DFT results

HSE06 gives a neutral N interstitial in Ca5InSi2 (Fmmm) (32-atom cell) a density of states within about 0.4 eV of the Fermi level of 0.421 states/eV per atom.
r2SCAN gives the v_Ir⁰ defect (next to 8 Hf, 4 Ir and 2 Rh) in Hf6Ir5Rh (P-1, #2) (calculated in a cell of 24 atoms) a density of states within about 0.4 eV of the Fermi level of 0.493 states/eV per atom.
WC gives a neutral Bi vacancy in BiP (P2/m) (32-atom cell) a density of states within about 0.4 eV of the Fermi level of 0.296 states/eV per atom.
r2SCAN gives SrRh2Sn2 (Cmme, #67) a density of states within about 0.4 eV of the Fermi level of 0.553 states/eV per atom.
r2SCAN gives the v_Ni⁰ defect (4-fold site) in Sr2PdNi3As4 (P-4m2, #115) (calculated in a cell of 30 atoms) a density of states within about 0.4 eV of the Fermi level of 0.540 states/eV per atom.
LDA gives the Ga_Sc defect in AlB2-type ScB2 (x_Ga = 25%) a density of states within about 0.4 eV of the Fermi level of 0.302 states/eV per atom.
HSE06 gives CaCuBi2 (P4/nmm, #129) (remark: doubtful) a density of states within about 0.4 eV of the Fermi level of 0.380 states/eV per atom.
r2SCAN+rVV10 gives Ca2Au3Zn4Sn (P-4m2, #115) a density of states within about 0.4 eV of the Fermi level of 0.379 states/eV per atom.
mTASK predicts that YNbAsO (P4/nmm, #129) has a density of states within about 0.4 eV of the Fermi level of 0.387 states/eV per atom.
r2SCAN-L gives Au5Ag (P4/mmm, #123) a density of states within about 0.4 eV of the Fermi level of 0.289 states/eV per atom.
r2SCAN predicts that PtPdV6Ge4 (Pm, #6) has a density of states within about 0.4 eV of the Fermi level of 0.673 states/eV per atom.
AM05 predicts that the v_Ni⁰ defect in ScNi2Si (P63/mmc, #194) (calculated in a cell of 32 atoms) has a density of states within about 0.4 eV of the Fermi level of 0.562 states/eV per atom.
HSE06 predicts that RhSn4 (I41/acd, #142) (remark: doubtful) has a density of states within about 0.4 eV of the Fermi level of 0.305 states/eV per atom.
BEEF-vdW predicts that Ag substituting for Mg in MgV2O4 (Imma) (1 in 4) has a density of states within about 0.4 eV of the Fermi level of 0.425 states/eV per atom, a spin polarisation near the Fermi level of 97.80 %, a net spin moment of the cell of 15 μB and a largest spin moment on one atom of 2.033 μB.
optPBE-vdW predicts that the v_Al⁰ defect (next to 5 Al, 1 Nb, 4 Ni and 4 Ru) in Nb2Ru3Ni3Al4 (P1, #1) (calculated in a cell of 36 atoms) has a density of states within about 0.4 eV of the Fermi level of 0.544 states/eV per atom.
HSE06 predicts that the Sr_Nb defect in C15 NbCr2 (Fd-3m, #227) (1-in-8 replacement) has a density of states within about 0.4 eV of the Fermi level of 0.548 states/eV per atom.
PBEsol gives Cu2Ag4Au2Al (Cm, #8) a density of states within about 0.4 eV of the Fermi level of 0.297 states/eV per atom and an energy of mixing from Ag4Au4Al and Cu4Ag4Al in the Cm structure of -9.247 meV/atom.
r2SCAN+D3(BJ) gives AuAg5Zn6 (Cmmm, #65) a density of states within about 0.4 eV of the Fermi level of 0.232 states/eV per atom.
PBEsol gives the v_Ru⁰ defect in RuPtGa2 (P4/mmm, #123) (calculated in a cell of 32 atoms) a density of states within about 0.4 eV of the Fermi level of 0.292 states/eV per atom.
HSE06 gives Y5ScSb6 (C2/m) a density of states within about 0.4 eV of the Fermi level of 0.096 states/eV per atom.
r2SCAN+SOC gives Li substituting for Ta in Ta2Si (I4/mcm) (1 in 16) a density of states within about 0.4 eV of the Fermi level of 0.475 states/eV per atom.
HSE06 gives the Fe_Co defect in Nb2CoSi2 (C2/m, #12) (1-in-6 replacement) a density of states within about 0.4 eV of the Fermi level of 0.357 states/eV per atom.
r2SCAN+SOC predicts that the v_Sn⁰ defect in In5Sn2 (C2/m, #12) (calculated in a cell of 28 atoms) has a density of states within about 0.4 eV of the Fermi level of 0.452 states/eV per atom.
MS-PBEl gives the v_S⁰ defect (site 1 of 6) in NbWS3Se (P3m1, #156) (calculated in a cell of 48 atoms) a density of states within about 0.4 eV of the Fermi level of 0.398 states/eV per atom.
PBEsol predicts that the Sb_Nb defect (next to 4 C and 2 N) in Ti3NbC2N2 (Pm, #6) (1-in-4 replacement) has a density of states within about 0.4 eV of the Fermi level of 0.360 states/eV per atom.
LDA gives the v_Cu⁰ defect in AuCu3 (P63/mmc, #194) (calculated in a cell of 24 atoms) a density of states within about 0.4 eV of the Fermi level of 0.305 states/eV per atom.
PBEsol+SOC predicts that UPtGa (P-62m, #189) has a density of states within about 0.4 eV of the Fermi level of 1.688 states/eV per atom, a largest spin moment on one atom of 1.583 μB and a largest orbital moment on one atom, in size of 1.943 μB.
r2SCAN gives the Y_Sr defect in Sr2PtNSb (P4/mmm, #123) (1-in-12 replacement) a density of states within about 0.4 eV of the Fermi level of 0.298 states/eV per atom.
HSEsol gives In3NAsSb (Imm2, #44) a density of states within about 0.4 eV of the Fermi level of 0.114 states/eV per atom.
HSE06 predicts that Mg3ZnAl3Ge2 (P31m) has a density of states within about 0.4 eV of the Fermi level of 0.235 states/eV per atom.
r2SCAN gives the v_Mg⁰ defect in Mg3Y (Pm-3m, #221) (calculated in a cell of 32 atoms) a density of states within about 0.4 eV of the Fermi level of 0.743 states/eV per atom.
PBEsol predicts that Ca2ZrPt3Ge4 (P-4m2, #115) has a density of states within about 0.4 eV of the Fermi level of 0.449 states/eV per atom.